Calculations on a Rh dopant on a Zn site (RhZn) in ordered ZnSe₀.₂₅S₀.₇₅ [P4̄3m, No. 215] (ordered phase of the alloy) with DD-RSH-CAM (remark: less sure for a partly filled d or f shell) yield a donor level (+1/0) above Ev of 0.56 eV, a donor level (+1/0) below Ec of 3.15 eV, an acceptor level (0/−1) above Ev of 2.62 eV and an acceptor level (0/−1) below Ec of 1.09 eV.
Calculations on an ordered monolayer of the phosphonic acid C18H39O3P (R-PO(OH)2 → RPO3H* + H*, R = octadecyl, H* on a surface anion) on pristine (101̄0) face of GaN (molecular coverage 4.06 nm⁻², 2 per periodic cell) with rev-vdW-DF2 (remark: protons moved, so the layer isn't quite the equation's product) yield a n(gauche) for the tail bonds of 0 per cell, an average number of bonds to the surface of 1.5 per molecule and an avg. bond length, adsorbate O to substrate Ga of 1.85 angstrom.
Calculations on Ti on La's site in hexagonal La2O3 [P-3m1] (net spin 1 μB at charge +2 and 0 μB at charge +1) with DD-r²SCAN (remark: such values missed their lab check) yield a classical (Franck-Condon) emission energy for radiative electron capture at charge +2 of 3.74 eV and a vertical optical ionization energy, electron to the conduction band, initial charge state +1 of 5.98 eV.
With PBEsol on HSE06 geometries, we obtain for an O dopant on a N site neighboring a B-on-N antisite defect (ON–BN) in h-boron nitride (at the measured lattice, charge 0, spin 1/2, about C1 symmetry, nucleus: O with 3 B at 1.44 to 1.53 Å, part of the defect, 2.62 Å from the atom with the most spin) an isotropic ¹⁷O HFCC of 2.00 MHz, a ¹⁷O anisotropic HFCC A_aniso (A∥ = A_iso + 2A_aniso) of -1.38 MHz, a ¹⁷O quadrupole coupling constant of 4.36 MHz and a ∫(ρ↑ − ρ↓) dV over the atom's Voronoi cell of 0.011 electrons.
Calculations on the reaction W-O + HBr → W-Br + H-O of one molecule with one W-O bond in non-crystalline WO₃ (chosen W–O bond of 1.69 Å (attacked W: 5 O neighbours, leaving O: 1 W neighbours)) with r²SCAN+rVV10 (remark: this method missed its lab check on reaction energies; a learned potential made the glass; its cells are open ones, with large voids; the search is unsure in glasses with a metal; the attacked bond doesn't fully break) yield a ΔrE relative to the infinitely separated molecule and glass, negative if exoergic of -0.25 eV.
With r²SCAN, we obtain for an N vacancy with added 2 F near the interface of SiO2 on the polar faces of Al0.25Ga0.75N (1.3 Å into the Al0.25Ga0.75N from interface 1, the metal face, (0001), of Al0.25Ga0.75N against SiO2) (remark: one site in one model; shallow levels aren't counted; includes a wider rearrangement of the stack; the defect moves or rebonds away from this site; its depth differs with its charge) a thermodynamically stable charge state for EF at the Al₀.₂₅Ga₀.₇₅N valence band maximum of 1 e and a thermodynamically stable charge state at EF = E_CBM in Al₀.₂₅Ga₀.₇₅N of -1 e.
With RPBE//rev-vdW-DF2, we obtain for the surface reaction SiH₂I₂_ad → SiHI₂_ad + H_ad on Si-precovered, Si-terminated C54-TiSi₂(111) (8.8 Si_ad nm⁻²) (surface cell area 1.36 nm²) (remark: the reactant is unbound in this method, so this means little) a forward barrier Ea,fwd, referenced to the adsorbed reactant of 1.00 eV.
With LAK on r²SCAN geometries, we obtain for P-doped ZnSe (F-43m, 6.25% of Se sites substituted, 1.4×10²¹ cm⁻³) (periodic dopants in the neutral charge state, lattice vectors of the r2SCAN-relaxed undoped host, spin-orbit effects omitted) (remark: not checked against measurements) a computed energy gap of the pure host crystal of 2.324 eV.
Calculations on the reaction Ru(CH3)Cp(CO)2* → Ru(CH3)(CO)2* + (Cp)* on Ru(0001) precovered with 7.5 NH per nm² (surface cell area 1.59 nm²) with harmonic transition-state theory on optB88-vdW//rev-vdW-DF2 (remark: the same calculation in rev-vdW-DF2 missed its lab check on clean surfaces' barriers; the layer has a lower arrangement that the search missed; DFT didn't follow the whole path; an earlier saddle may be higher; may be too fast, as any rise to the separated fragments isn't counted) yield a log10 of the forward rate coefficient in s⁻¹ at 200 °C of -4.2, a log10 of the forward rate coefficient in s⁻¹ at 300 °C of -1.2, a log10 of the forward rate coefficient in s⁻¹ at 400 °C of 0.9 and a log10 of the unblocked reaction probability per gas-surface encounter at 300 °C (no blocking by the layer) of -2.7.
With HSE06 on r²SCAN geometries, we obtain for an O atom (bonded to 3 In and 1 Zn at 1.97 to 2.28 Å) in amorphous In-Zn oxide (In:Zn = 2:1) (defect-free, quenched sample 8) (remark: such values missed their lab check; a learned potential made the glass) a nuclear quadrupole coupling constant C_Q of ¹⁷O of -2.15 MHz.
With PBEsol on HSE06 geometries, we obtain for interstitial F neighboring a Ga dopant on an In site (Fᵢ–Ga(In)) in bixbyite diindium trioxide [Ia3̄, No. 206] (charge 0, spin 1/2, on the In site with 6 O at a mean 2.18 Å, about C1 symmetry, nucleus: In with 6 O at 2.13 to 2.24 Å, 4.47 Å from the atom with the most spin) a CQ(¹¹⁵In) of 129 MHz and a ∫(ρ↑ − ρ↓) dV over the atom's Voronoi cell of 0.004 electrons.
With transition-state theory on rev-vdW-DF2//r²SCAN+rVV10, we obtain for the reaction O-Ni(EtCp)* + H2O → O-Ni(OH)* + EtCpH (co-reactant's ligand exchange; following O-H* + Ni(EtCp)2 → O-Ni(EtCp)* + EtCpH; the grafted Ni is bonded to one O and one OH of the surface) on α-cristobalite SiO2(101) with 4.9 single silanols per nm² (1.63 nm² cell) (remark: r2SCAN+rVV10 missed its lab check on barriers; a lower path may exist; the products lie above the transition state) a log rate (base 10, s⁻¹ per free site) with the gas at 1 Torr as the initial state, at 100 °C of -6.1, a log rate (base 10, s⁻¹ per free site) with the gas at 1 Torr as the initial state, at 200 °C of -4.4, a log rate (base 10, s⁻¹ per free site) with the gas at 1 Torr as the initial state, at 300 °C of -3.3, a log rate (base 10, s⁻¹ per free site) with the gas at 1 Torr as the initial state, at 400 °C of -2.5, a log10 k_ads→TS (k in s⁻¹) at 100 °C of -4.1 and a log10 k_ads→TS (k in s⁻¹) at 200 °C of -0.6.